Relaxed structures from a DFT study of these cases:
- a 2-atom Pd cluster on TiN(111), with a full layer of F in the places of the next N
- a single Pd adatom on TiN(111), with a full layer of F in the places of the next N
- a 3-atom Pd cluster on TiN(111), with a full layer of F in the places of the next N
- a 4-atom Pd cluster on TiN(111), with a full layer of F in the places of the next N
- a 5-atom Pd cluster on TiN(111), with a full layer of F in the places of the next N
- a 6-atom Pd cluster on TiN(111), with a full layer of F in the places of the next N

They can include metastable forms and reference structures, such as a clean host or a free molecule. Learned potentials proposed many of the starting structures, and made any amorphous part.

A slab (F12N36O12Pd4Ti48, net moment 2.2 μB), relaxed in r2SCAN+rVV10 with the first 48 atoms held:
112
Lattice="10.3475 0 0 -5.1737 8.9612 0 0 0 27.9" pbc="T T F"
O 1.725 0 2
O 6.898 0 2
O -0.862 1.494 2
O 4.311 1.494 2
O 1.725 2.987 2
O 6.898 2.987 2
O -0.862 4.481 2
O 4.311 4.481 2
O -3.449 5.974 2
O 1.725 5.974 2
O -0.862 7.468 2
O 4.311 7.468 2
Ti 3.449 0 2.95
Ti 8.623 0 2.95
Ti 0.862 1.494 2.95
Ti 6.036 1.494 2.95
Ti -1.725 2.987 2.95
Ti 3.449 2.987 2.95
Ti 0.862 4.481 2.95
Ti 6.036 4.481 2.95
Ti -1.725 5.974 2.95
Ti 3.449 5.974 2.95
Ti -4.312 7.468 2.95
Ti 0.862 7.468 2.95
N 0 0 4.17
N 5.174 0 4.17
N 2.587 1.494 4.17
N 7.761 1.494 4.17
N 0 2.987 4.17
N 5.174 2.987 4.17
N -2.587 4.481 4.17
N 2.587 4.481 4.17
N 0 5.974 4.17
N 5.174 5.974 4.17
N -2.587 7.468 4.17
N 2.587 7.468 4.17
Ti 1.725 0 5.389
Ti 6.898 0 5.389
Ti -0.862 1.494 5.389
Ti 4.311 1.494 5.389
Ti 1.725 2.987 5.389
Ti 6.898 2.987 5.389
Ti -0.862 4.481 5.389
Ti 4.311 4.481 5.389
Ti -3.449 5.974 5.389
Ti 1.725 5.974 5.389
Ti -0.862 7.468 5.389
Ti 4.311 7.468 5.389
N 8.622 0.002 6.624
N 0.862 1.494 6.632
N 6.039 1.493 6.624
N 3.449 2.991 6.623
N 8.622 2.985 6.622
N 0.866 4.482 6.624
N 6.036 4.482 6.632
N -1.727 5.977 6.623
N 3.448 5.973 6.624
N -4.309 7.468 6.625
N 0.864 7.469 6.632
N -1.726 8.96 6.622
Ti 5.167 0.009 7.872
Ti 2.599 1.494 7.871
Ti 7.763 1.495 7.87
Ti -0.006 2.997 7.872
Ti 5.169 2.978 7.871
Ti -2.575 4.479 7.872
Ti 2.589 4.483 7.87
Ti -0.006 5.966 7.87
Ti 5.167 5.985 7.875
Ti -2.586 7.47 7.87
Ti 2.6 7.467 7.876
Ti 5.168 8.951 7.875
N 4.311 1.493 9.042
N -0.863 4.481 9.042
N 4.311 7.468 9.045
N 6.905 0.008 9.102
N 9.476 1.493 9.097
N 1.734 3.003 9.094
N 6.909 2.972 9.089
N 4.302 4.484 9.097
N -3.446 5.984 9.102
N 1.732 5.968 9.098
N -0.881 7.469 9.088
N -3.445 8.953 9.098
Ti 3.471 0.04 10.175
Ti 0.868 1.506 10.159
Ti 5.989 1.497 10.176
Ti -1.7 3.025 10.175
Ti 3.479 2.95 10.176
Ti 0.815 4.487 10.176
Ti 6.042 4.463 10.159
Ti -1.697 5.936 10.176
Ti 3.472 6.011 10.179
Ti 0.841 7.464 10.159
Ti 5.991 7.472 10.18
Ti 3.476 8.926 10.18
F 2.569 1.497 11.447
F 7.762 1.494 11.38
F 0.012 2.974 11.448
F 2.588 4.482 11.379
F 7.743 4.482 11.446
F -2.587 7.469 11.379
F 0.01 8.946 11.448
F 0.037 0.064 11.468
F 5.185 3.004 11.456
F 5.212 5.914 11.46
F 0.01 5.992 11.456
F 2.516 7.47 11.457
Pd 5.05 6.169 13.904
Pd 2.811 7.462 13.898
Pd 5.05 8.754 13.907
Pd 4.297 7.459 15.949

A slab (F12N36O12Pd4Ti48, net moment 2.3 μB), relaxed in r2SCAN+rVV10 with the first 48 atoms held:
112
Lattice="10.3475 0 0 -5.1737 8.9612 0 0 0 27.9" pbc="T T F"
O 1.725 0 2
O 6.898 0 2
O -0.862 1.494 2
O 4.311 1.494 2
O 1.725 2.987 2
O 6.898 2.987 2
O -0.862 4.481 2
O 4.311 4.481 2
O -3.449 5.974 2
O 1.725 5.974 2
O -0.862 7.468 2
O 4.311 7.468 2
Ti 3.449 0 2.95
Ti 8.623 0 2.95
Ti 0.862 1.494 2.95
Ti 6.036 1.494 2.95
Ti -1.725 2.987 2.95
Ti 3.449 2.987 2.95
Ti 0.862 4.481 2.95
Ti 6.036 4.481 2.95
Ti -1.725 5.974 2.95
Ti 3.449 5.974 2.95
Ti -4.312 7.468 2.95
Ti 0.862 7.468 2.95
N 0 0 4.17
N 5.174 0 4.17
N 2.587 1.494 4.17
N 7.761 1.494 4.17
N 0 2.987 4.17
N 5.174 2.987 4.17
N -2.587 4.481 4.17
N 2.587 4.481 4.17
N 0 5.974 4.17
N 5.174 5.974 4.17
N -2.587 7.468 4.17
N 2.587 7.468 4.17
Ti 1.725 0 5.389
Ti 6.898 0 5.389
Ti -0.862 1.494 5.389
Ti 4.311 1.494 5.389
Ti 1.725 2.987 5.389
Ti 6.898 2.987 5.389
Ti -0.862 4.481 5.389
Ti 4.311 4.481 5.389
Ti -3.449 5.974 5.389
Ti 1.725 5.974 5.389
Ti -0.862 7.468 5.389
Ti 4.311 7.468 5.389
N 3.452 0 6.621
N 8.623 0 6.632
N 0.861 1.496 6.624
N 6.035 1.492 6.623
N -1.722 2.988 6.621
N 3.449 2.989 6.632
N 0.863 4.479 6.624
N 6.034 4.485 6.625
N -1.724 5.975 6.631
N 3.452 5.975 6.625
N 0.863 7.471 6.624
N 6.034 7.465 6.624
Ti 5.172 0.003 7.869
Ti 2.583 1.485 7.87
Ti 7.756 1.504 7.871
Ti -0.001 2.988 7.869
Ti 5.182 2.988 7.874
Ti 2.583 4.492 7.877
Ti 7.758 4.472 7.871
Ti 0.011 5.974 7.873
Ti 5.17 5.976 7.875
Ti -2.59 7.477 7.872
Ti 2.585 7.457 7.875
Ti -5.165 8.959 7.873
N 1.728 0.004 9.04
N 6.901 2.983 9.04
N 6.889 0 9.097
N -0.857 1.507 9.093
N 4.318 1.482 9.089
N 1.716 2.989 9.097
N -0.861 4.472 9.089
N 4.314 4.493 9.106
N 1.727 5.974 9.05
N 6.889 5.975 9.097
N -0.861 7.478 9.093
N 4.315 7.457 9.102
Ti 3.407 0.004 10.175
Ti 8.631 0.009 10.164
Ti 0.883 1.456 10.174
Ti 6.054 1.533 10.174
Ti 3.457 2.973 10.164
Ti 8.579 2.991 10.176
Ti 6.065 4.432 10.169
Ti 0.868 4.52 10.17
Ti -1.721 5.971 10.169
Ti 3.403 5.978 10.186
Ti 0.871 7.43 10.17
Ti -4.287 7.518 10.168
F 5.175 0 11.382
F 7.767 1.48 11.445
F 0.002 2.989 11.382
F 5.226 5.975 11.389
F -2.583 7.454 11.445
F 10.333 0.003 11.45
F 2.592 1.51 11.451
F 5.159 2.989 11.45
F 2.565 4.419 11.456
F -2.585 4.497 11.451
F -0.016 5.976 11.452
F 2.563 7.533 11.463
Pd 5.033 5.97 13.847
Pd 2.795 4.677 13.904
Pd 2.794 7.261 13.901
Pd 3.593 5.971 15.93

A slab (F12N36O12Pd4Ti48, net moment 1.1 μB), relaxed in r2SCAN+rVV10 with the first 48 atoms held:
112
Lattice="10.3475 0 0 -5.1737 8.9612 0 0 0 27.9" pbc="T T F"
O 1.725 0 2
O 6.898 0 2
O -0.862 1.494 2
O 4.311 1.494 2
O 1.725 2.987 2
O 6.898 2.987 2
O -0.862 4.481 2
O 4.311 4.481 2
O -3.449 5.974 2
O 1.725 5.974 2
O -0.862 7.468 2
O 4.311 7.468 2
Ti 3.449 0 2.95
Ti 8.623 0 2.95
Ti 0.862 1.494 2.95
Ti 6.036 1.494 2.95
Ti -1.725 2.987 2.95
Ti 3.449 2.987 2.95
Ti 0.862 4.481 2.95
Ti 6.036 4.481 2.95
Ti -1.725 5.974 2.95
Ti 3.449 5.974 2.95
Ti -4.312 7.468 2.95
Ti 0.862 7.468 2.95
N 0 0 4.17
N 5.174 0 4.17
N 2.587 1.494 4.17
N 7.761 1.494 4.17
N 0 2.987 4.17
N 5.174 2.987 4.17
N -2.587 4.481 4.17
N 2.587 4.481 4.17
N 0 5.974 4.17
N 5.174 5.974 4.17
N -2.587 7.468 4.17
N 2.587 7.468 4.17
Ti 1.725 0 5.389
Ti 6.898 0 5.389
Ti -0.862 1.494 5.389
Ti 4.311 1.494 5.389
Ti 1.725 2.987 5.389
Ti 6.898 2.987 5.389
Ti -0.862 4.481 5.389
Ti 4.311 4.481 5.389
Ti -3.449 5.974 5.389
Ti 1.725 5.974 5.389
Ti -0.862 7.468 5.389
Ti 4.311 7.468 5.389
N 3.439 0 6.632
N 8.634 0.005 6.626
N 0.865 1.493 6.634
N 6.025 1.487 6.618
N -1.716 2.982 6.612
N 3.443 2.983 6.632
N 0.869 4.474 6.614
N 6.029 4.477 6.623
N -1.732 5.977 6.621
N 3.455 5.977 6.612
N -4.305 7.477 6.626
N 0.859 7.477 6.619
Ti 7.745 1.504 7.821
Ti 0.004 5.962 7.821
Ti 5.175 5.982 7.837
Ti 2.592 7.466 7.846
Ti 0.016 -0.001 7.916
Ti 5.15 0.005 7.886
Ti 2.588 1.486 7.875
Ti 0.007 2.996 7.875
Ti 5.171 2.976 7.874
Ti 2.59 4.5 7.867
Ti 7.756 4.458 7.858
Ti -2.583 7.468 7.882
N 6.889 2.972 9.029
N -0.856 4.465 9.034
N 1.753 5.969 9.033
N 6.91 0.002 9.072
N -0.836 1.507 9.115
N 4.287 1.476 9.132
N 1.706 2.994 9.088
N 4.283 4.461 9.102
N 6.888 5.976 9.081
N -0.886 7.5 9.108
N 4.332 7.49 9.055
N -3.431 8.958 9.151
Ti 8.576 3.004 10.143
Ti 6.033 4.449 10.139
Ti -1.695 5.928 10.133
Ti 0.88 7.411 10.12
Ti 8.662 0.002 10.218
Ti 6.053 1.509 10.151
Ti 3.385 2.947 10.24
Ti 0.844 4.54 10.162
Ti 3.483 6.048 10.156
Ti 3.418 0.04 10.348
Ti 0.902 1.487 10.347
Ti 6.003 7.493 10.26
F 0.289 8.899 11.329
F 7.707 1.553 11.389
F 5.173 2.987 11.412
F -0.161 3.147 11.366
F 7.735 4.482 11.393
F 2.604 4.691 11.354
F 5.188 5.858 11.394
F -0.017 5.993 11.419
F -2.582 7.263 11.368
F 2.501 7.43 11.387
F 2.108 2.435 11.674
Pd 5.084 8.92 12.09
F 3.409 0.536 12.172
Pd 1.753 0.868 13.609
Pd 5.776 7.664 14.296
Pd 9.728 0.886 14.501

A slab (F12N36O12Pd4Ti48, net moment 1.3 μB), relaxed in r2SCAN+rVV10 with the first 48 atoms held:
112
Lattice="10.3475 0 0 -5.1737 8.9612 0 0 0 27.9" pbc="T T F"
O 1.725 0 2
O 6.898 0 2
O -0.862 1.494 2
O 4.311 1.494 2
O 1.725 2.987 2
O 6.898 2.987 2
O -0.862 4.481 2
O 4.311 4.481 2
O -3.449 5.974 2
O 1.725 5.974 2
O -0.862 7.468 2
O 4.311 7.468 2
Ti 3.449 0 2.95
Ti 8.623 0 2.95
Ti 0.862 1.494 2.95
Ti 6.036 1.494 2.95
Ti -1.725 2.987 2.95
Ti 3.449 2.987 2.95
Ti 0.862 4.481 2.95
Ti 6.036 4.481 2.95
Ti -1.725 5.974 2.95
Ti 3.449 5.974 2.95
Ti -4.312 7.468 2.95
Ti 0.862 7.468 2.95
N 0 0 4.17
N 5.174 0 4.17
N 2.587 1.494 4.17
N 7.761 1.494 4.17
N 0 2.987 4.17
N 5.174 2.987 4.17
N -2.587 4.481 4.17
N 2.587 4.481 4.17
N 0 5.974 4.17
N 5.174 5.974 4.17
N -2.587 7.468 4.17
N 2.587 7.468 4.17
Ti 1.725 0 5.389
Ti 6.898 0 5.389
Ti -0.862 1.494 5.389
Ti 4.311 1.494 5.389
Ti 1.725 2.987 5.389
Ti 6.898 2.987 5.389
Ti -0.862 4.481 5.389
Ti 4.311 4.481 5.389
Ti -3.449 5.974 5.389
Ti 1.725 5.974 5.389
Ti -0.862 7.468 5.389
Ti 4.311 7.468 5.389
N 3.452 0.006 6.623
N 8.623 0 6.627
N 0.848 1.492 6.62
N 6.039 1.495 6.633
N 3.456 2.986 6.616
N 8.62 2.985 6.633
N 0.856 4.481 6.623
N 6.043 4.469 6.62
N -1.727 5.968 6.616
N 3.443 5.977 6.623
N -4.311 7.474 6.623
N 0.872 7.479 6.62
Ti 2.572 1.505 7.825
Ti -0.002 5.992 7.825
Ti 5.181 5.962 7.82
Ti 10.338 0.002 7.881
Ti 7.765 1.485 7.867
Ti 0.001 2.987 7.881
Ti 5.171 2.989 7.889
Ti -2.588 4.484 7.887
Ti 2.582 4.465 7.866
Ti -2.571 7.464 7.868
Ti 2.59 7.477 7.884
Ti 0 8.96 7.879
N 1.703 2.987 9.03
N 4.315 4.461 9.045
N -3.433 5.961 9.044
N -0.851 7.486 9.031
N 1.723 0.005 9.074
N 6.911 0.005 9.123
N 4.359 1.502 9.118
N 9.475 1.486 9.123
N 6.891 3.001 9.12
N -0.893 4.444 9.118
N 1.721 5.978 9.074
N 4.3 7.487 9.102
Ti 3.458 0.003 10.149
Ti 3.384 2.987 10.137
Ti 0.857 4.475 10.149
Ti 3.488 5.931 10.134
Ti -1.692 6.029 10.136
Ti 6.052 7.412 10.134
Ti 0.883 1.53 10.169
Ti 6.001 4.545 10.187
Ti 0.821 7.47 10.169
Ti 8.595 0.052 10.311
Ti 6.16 1.5 10.312
Ti 8.554 2.885 10.312
F 2.595 1.491 11.406
F 0.04 3.038 11.439
F 4.967 3.074 11.37
F 2.57 4.483 11.395
F -2.559 4.705 11.371
F -0.002 5.966 11.404
F 2.518 7.254 11.352
F -2.58 7.484 11.394
F -4.956 8.914 11.352
F -0.065 8.952 11.44
F 5.146 6.021 11.483
F 7.169 2.519 11.785
Pd 8.134 0.845 12.585
Pd 4.147 7.741 13.505
Pd 9.549 0.916 14.832
Pd 2.188 8.622 14.833

A slab (F12N36O12Pd4Ti48, net moment 2.1 μB), relaxed in RPBE with the first 48 atoms held:
112
Lattice="10.3475 0 0 -5.1737 8.9612 0 0 0 27.9" pbc="T T F"
O 1.725 0 2
O 6.898 0 2
O -0.862 1.494 2
O 4.311 1.494 2
O 1.725 2.987 2
O 6.898 2.987 2
O -0.862 4.481 2
O 4.311 4.481 2
O -3.449 5.974 2
O 1.725 5.974 2
O -0.862 7.468 2
O 4.311 7.468 2
Ti 3.449 0 2.95
Ti 8.623 0 2.95
Ti 0.862 1.494 2.95
Ti 6.036 1.494 2.95
Ti -1.725 2.987 2.95
Ti 3.449 2.987 2.95
Ti 0.862 4.481 2.95
Ti 6.036 4.481 2.95
Ti -1.725 5.974 2.95
Ti 3.449 5.974 2.95
Ti -4.312 7.468 2.95
Ti 0.862 7.468 2.95
N 0 0 4.17
N 5.174 0 4.17
N 2.587 1.494 4.17
N 7.761 1.494 4.17
N 0 2.987 4.17
N 5.174 2.987 4.17
N -2.587 4.481 4.17
N 2.587 4.481 4.17
N 0 5.974 4.17
N 5.174 5.974 4.17
N -2.587 7.468 4.17
N 2.587 7.468 4.17
Ti 1.725 0 5.389
Ti 6.898 0 5.389
Ti -0.862 1.494 5.389
Ti 4.311 1.494 5.389
Ti 1.725 2.987 5.389
Ti 6.898 2.987 5.389
Ti -0.862 4.481 5.389
Ti 4.311 4.481 5.389
Ti -3.449 5.974 5.389
Ti 1.725 5.974 5.389
Ti -0.862 7.468 5.389
Ti 4.311 7.468 5.389
N 8.621 0.003 6.658
N 0.862 1.494 6.668
N 6.039 1.494 6.658
N 3.448 2.99 6.658
N 8.622 2.985 6.658
N 0.865 4.481 6.658
N 6.036 4.481 6.668
N -1.726 5.977 6.658
N 3.448 5.972 6.658
N -4.309 7.468 6.658
N 0.862 7.468 6.668
N -1.726 8.959 6.658
Ti 5.168 0.011 7.923
Ti 2.599 1.494 7.923
Ti 7.761 1.492 7.927
Ti -0.006 2.998 7.923
Ti 5.168 2.976 7.923
Ti -2.575 4.481 7.923
Ti 2.587 4.482 7.927
Ti -0.006 5.964 7.923
Ti 5.168 5.984 7.922
Ti -2.588 7.468 7.927
Ti 2.598 7.468 7.922
Ti 5.168 8.951 7.922
N 4.312 1.494 9.109
N -0.862 4.481 9.109
N 4.311 7.468 9.107
N 6.904 0.009 9.178
N 9.474 1.494 9.178
N 1.73 2.997 9.178
N 6.904 2.978 9.179
N 4.301 4.481 9.178
N -3.444 5.984 9.178
N 1.73 5.965 9.178
N -0.873 7.468 9.179
N -3.444 8.952 9.178
Ti 3.477 0.049 10.276
Ti 0.862 1.493 10.268
Ti 5.981 1.493 10.276
Ti 3.477 2.939 10.276
Ti -1.697 3.035 10.276
Ti 0.807 4.48 10.276
Ti 6.036 4.482 10.268
Ti -1.697 5.926 10.276
Ti 3.478 6.024 10.278
Ti 0.864 7.468 10.268
Ti 5.979 7.467 10.277
Ti 3.477 8.911 10.278
F 7.76 1.494 11.519
F 2.587 4.48 11.519
F -2.586 7.468 11.519
F 0.01 0.018 11.604
F 2.571 1.493 11.605
F 0.007 2.973 11.605
F 5.181 3.001 11.604
F 7.745 4.481 11.605
F 0.008 5.988 11.604
F 5.184 5.957 11.605
F 2.567 7.468 11.605
F 0.008 8.948 11.604
Pd 5.07 6.162 15.504
Pd 2.8 7.473 15.494
Pd 5.07 8.784 15.491
Pd 4.31 7.483 17.635

A slab (F12N36O12Pd4Ti48, net moment 2.2 μB), relaxed in PBEsol with the first 48 atoms held:
112
Lattice="10.3475 0 0 -5.1737 8.9612 0 0 0 27.9" pbc="T T F"
O 1.725 0 2
O 6.898 0 2
O -0.862 1.494 2
O 4.311 1.494 2
O 1.725 2.987 2
O 6.898 2.987 2
O -0.862 4.481 2
O 4.311 4.481 2
O -3.449 5.974 2
O 1.725 5.974 2
O -0.862 7.468 2
O 4.311 7.468 2
Ti 3.449 0 2.95
Ti 8.623 0 2.95
Ti 0.862 1.494 2.95
Ti 6.036 1.494 2.95
Ti -1.725 2.987 2.95
Ti 3.449 2.987 2.95
Ti 0.862 4.481 2.95
Ti 6.036 4.481 2.95
Ti -1.725 5.974 2.95
Ti 3.449 5.974 2.95
Ti -4.312 7.468 2.95
Ti 0.862 7.468 2.95
N 0 0 4.17
N 5.174 0 4.17
N 2.587 1.494 4.17
N 7.761 1.494 4.17
N 0 2.987 4.17
N 5.174 2.987 4.17
N -2.587 4.481 4.17
N 2.587 4.481 4.17
N 0 5.974 4.17
N 5.174 5.974 4.17
N -2.587 7.468 4.17
N 2.587 7.468 4.17
Ti 1.725 0 5.389
Ti 6.898 0 5.389
Ti -0.862 1.494 5.389
Ti 4.311 1.494 5.389
Ti 1.725 2.987 5.389
Ti 6.898 2.987 5.389
Ti -0.862 4.481 5.389
Ti 4.311 4.481 5.389
Ti -3.449 5.974 5.389
Ti 1.725 5.974 5.389
Ti -0.862 7.468 5.389
Ti 4.311 7.468 5.389
N 8.622 0.001 6.613
N 0.862 1.492 6.617
N 6.038 1.493 6.611
N 3.448 2.989 6.611
N 8.622 2.985 6.611
N 0.864 4.481 6.611
N 6.035 4.482 6.617
N -1.726 5.976 6.611
N 3.449 5.973 6.613
N -4.311 7.468 6.613
N 0.864 7.468 6.617
N -1.726 8.959 6.611
Ti 5.17 0.007 7.848
Ti 2.594 1.493 7.848
Ti 7.761 1.493 7.849
Ti -0.005 2.993 7.848
Ti 5.17 2.981 7.848
Ti -2.579 4.481 7.848
Ti 2.587 4.481 7.849
Ti -0.003 5.967 7.848
Ti -2.588 7.468 7.849
Ti 5.168 5.983 7.853
Ti 2.598 7.467 7.854
Ti 5.168 8.952 7.854
N 4.311 1.494 9.025
N -0.862 4.481 9.025
N 4.311 7.468 9.04
N 6.903 0.004 9.062
N 9.479 1.492 9.061
N 1.729 2.995 9.055
N 6.903 2.979 9.054
N 4.305 4.482 9.061
N -3.448 5.98 9.062
N 1.729 5.97 9.062
N -0.872 7.468 9.054
N -3.448 8.955 9.062
Ti 3.464 0.025 10.126
Ti 0.867 1.502 10.118
Ti 6.007 1.494 10.125
Ti -1.71 3.012 10.126
Ti 3.464 2.962 10.126
Ti 0.833 4.481 10.125
Ti 6.041 4.471 10.118
Ti -1.71 5.949 10.126
Ti 3.459 5.991 10.134
Ti 0.851 7.467 10.118
Ti 6.016 7.468 10.133
Ti 3.459 8.944 10.133
F 0.025 0.043 11.415
F 2.581 1.495 11.393
F 7.758 1.498 11.354
F 0.004 2.983 11.393
F 5.178 2.991 11.393
F 2.584 4.476 11.354
F 7.755 4.479 11.393
F 5.198 5.93 11.416
F 0.001 5.98 11.393
F -2.581 7.467 11.354
F 2.537 7.467 11.416
F 0.001 8.955 11.393
Pd 5.049 6.193 13.963
Pd 2.84 7.468 13.961
Pd 5.049 8.744 13.966
Pd 4.309 7.466 16.034

A slab (F12N36O12Pd5Ti48, net moment 1.5 μB), relaxed in r2SCAN+rVV10 with the first 48 atoms held:
113
Lattice="10.3475 0 0 -5.1737 8.9612 0 0 0 27.9" pbc="T T F"
O 1.725 0 2
O 6.898 0 2
O -0.862 1.494 2
O 4.311 1.494 2
O 1.725 2.987 2
O 6.898 2.987 2
O -0.862 4.481 2
O 4.311 4.481 2
O -3.449 5.974 2
O 1.725 5.974 2
O -0.862 7.468 2
O 4.311 7.468 2
Ti 3.449 0 2.95
Ti 8.623 0 2.95
Ti 0.862 1.494 2.95
Ti 6.036 1.494 2.95
Ti -1.725 2.987 2.95
Ti 3.449 2.987 2.95
Ti 0.862 4.481 2.95
Ti 6.036 4.481 2.95
Ti -1.725 5.974 2.95
Ti 3.449 5.974 2.95
Ti -4.312 7.468 2.95
Ti 0.862 7.468 2.95
N 0 0 4.17
N 5.174 0 4.17
N 2.587 1.494 4.17
N 7.761 1.494 4.17
N 0 2.987 4.17
N 5.174 2.987 4.17
N -2.587 4.481 4.17
N 2.587 4.481 4.17
N 0 5.974 4.17
N 5.174 5.974 4.17
N -2.587 7.468 4.17
N 2.587 7.468 4.17
Ti 1.725 0 5.389
Ti 6.898 0 5.389
Ti -0.862 1.494 5.389
Ti 4.311 1.494 5.389
Ti 1.725 2.987 5.389
Ti 6.898 2.987 5.389
Ti -0.862 4.481 5.389
Ti 4.311 4.481 5.389
Ti -3.449 5.974 5.389
Ti 1.725 5.974 5.389
Ti -0.862 7.468 5.389
Ti 4.311 7.468 5.389
N 3.456 0.001 6.616
N 8.62 0.002 6.633
N 0.848 1.496 6.621
N 6.039 1.493 6.633
N -1.724 2.988 6.626
N 3.452 2.982 6.624
N 0.863 4.474 6.623
N 6.045 4.469 6.621
N -1.731 5.971 6.623
N 3.446 5.981 6.616
N 0.87 7.481 6.62
N 6.03 7.468 6.623
Ti 2.572 1.482 7.823
Ti 0.009 5.988 7.815
Ti 5.171 5.956 7.823
Ti 0.001 0.001 7.882
Ti 7.765 1.504 7.866
Ti -0.01 2.985 7.884
Ti 5.174 2.988 7.883
Ti 2.603 4.484 7.867
Ti 7.764 4.471 7.883
Ti -2.593 7.484 7.868
Ti 2.587 7.465 7.89
Ti -0.002 8.96 7.889
N 1.703 -0.001 9.032
N 4.322 4.462 9.034
N 1.744 5.989 9.043
N -0.859 7.493 9.044
N 4.356 1.486 9.119
N 9.474 1.502 9.119
N 1.719 2.985 9.076
N 6.911 2.982 9.117
N -0.875 4.458 9.099
N 6.898 5.969 9.076
N 4.282 7.501 9.119
N 1.717 8.948 9.119
Ti 3.382 0.004 10.141
Ti 0.874 4.549 10.135
Ti 3.483 5.917 10.141
Ti -1.672 6.018 10.134
Ti 0.88 1.456 10.167
Ti 3.452 2.983 10.15
Ti 5.998 4.476 10.167
Ti 0.824 7.401 10.188
Ti 6.031 7.471 10.151
Ti 8.557 0.098 10.303
Ti 6.156 1.485 10.306
Ti 8.588 2.929 10.315
F 0.19 3.049 11.333
F -2.627 4.679 11.334
F 2.582 1.5 11.422
F 5.099 2.997 11.448
F 2.59 4.463 11.398
F 5.181 5.972 11.419
F 2.614 7.252 11.371
F -2.603 7.463 11.397
F -5.13 8.904 11.448
F -0.198 8.879 11.37
F -0.027 5.931 11.486
F 7.187 0.494 11.782
Pd 8.148 2.171 12.641
Pd -1.049 4.209 13.787
Pd 0.04 1.852 13.993
Pd 6.715 3.925 13.983
Pd 8.336 2.512 15.402

A slab (F12N36O12Pd5Ti48, net moment 2.2 μB), relaxed in r2SCAN+rVV10 with the first 48 atoms held:
113
Lattice="10.3475 0 0 -5.1737 8.9612 0 0 0 27.9" pbc="T T F"
O 1.725 0 2
O 6.898 0 2
O -0.862 1.494 2
O 4.311 1.494 2
O 1.725 2.987 2
O 6.898 2.987 2
O -0.862 4.481 2
O 4.311 4.481 2
O -3.449 5.974 2
O 1.725 5.974 2
O -0.862 7.468 2
O 4.311 7.468 2
Ti 3.449 0 2.95
Ti 8.623 0 2.95
Ti 0.862 1.494 2.95
Ti 6.036 1.494 2.95
Ti -1.725 2.987 2.95
Ti 3.449 2.987 2.95
Ti 0.862 4.481 2.95
Ti 6.036 4.481 2.95
Ti -1.725 5.974 2.95
Ti 3.449 5.974 2.95
Ti -4.312 7.468 2.95
Ti 0.862 7.468 2.95
N 0 0 4.17
N 5.174 0 4.17
N 2.587 1.494 4.17
N 7.761 1.494 4.17
N 0 2.987 4.17
N 5.174 2.987 4.17
N -2.587 4.481 4.17
N 2.587 4.481 4.17
N 0 5.974 4.17
N 5.174 5.974 4.17
N -2.587 7.468 4.17
N 2.587 7.468 4.17
Ti 1.725 0 5.389
Ti 6.898 0 5.389
Ti -0.862 1.494 5.389
Ti 4.311 1.494 5.389
Ti 1.725 2.987 5.389
Ti 6.898 2.987 5.389
Ti -0.862 4.481 5.389
Ti 4.311 4.481 5.389
Ti -3.449 5.974 5.389
Ti 1.725 5.974 5.389
Ti -0.862 7.468 5.389
Ti 4.311 7.468 5.389
N 8.621 0.004 6.625
N 0.862 1.494 6.634
N 6.041 1.494 6.625
N 3.447 2.989 6.624
N 8.621 2.985 6.624
N 0.866 4.481 6.624
N 6.037 4.481 6.634
N -1.726 5.977 6.624
N 3.449 5.971 6.622
N -4.309 7.467 6.624
N 0.863 7.469 6.633
N -1.727 8.96 6.622
Ti 5.164 0.01 7.87
Ti 2.598 1.492 7.877
Ti 7.763 1.498 7.878
Ti -0.008 2.997 7.873
Ti 5.167 2.977 7.871
Ti -2.574 4.479 7.873
Ti 2.59 4.483 7.869
Ti -0.006 5.965 7.873
Ti 5.166 5.983 7.877
Ti -2.586 7.471 7.869
Ti 2.6 7.464 7.869
Ti 5.168 8.951 7.872
N 4.305 1.492 9.032
N -0.861 4.483 9.036
N 4.314 7.461 9.032
N 6.904 0.01 9.104
N 9.473 1.495 9.101
N 1.732 2.995 9.105
N 6.906 2.978 9.102
N 4.3 4.482 9.098
N -3.445 5.984 9.105
N 1.734 5.965 9.092
N -0.875 7.472 9.091
N -3.443 8.952 9.099
Ti 3.475 0.042 10.177
Ti 0.858 1.488 10.172
Ti 5.969 1.5 10.176
Ti 3.484 2.946 10.18
Ti -1.694 3.038 10.181
Ti 0.814 4.492 10.173
Ti 6.031 4.475 10.172
Ti -1.69 5.939 10.172
Ti 3.474 6.016 10.177
Ti 0.856 7.458 10.161
Ti 5.982 7.476 10.18
Ti 3.489 8.907 10.176
F 7.753 1.481 11.296
F 2.589 4.482 11.373
F -2.587 7.47 11.373
F 0.023 0.016 11.505
F 2.571 1.496 11.45
F 0.041 2.992 11.462
F 5.177 3.014 11.505
F -2.603 4.518 11.459
F 0.009 5.99 11.463
F 5.184 5.962 11.452
F 2.552 7.457 11.46
F 0.009 8.925 11.462
Pd -1.684 3.051 13.666
Pd 9.335 0.608 13.814
Pd 6.209 2.42 13.814
Pd 1.703 8.931 13.783
Pd 7.776 1.521 15.664
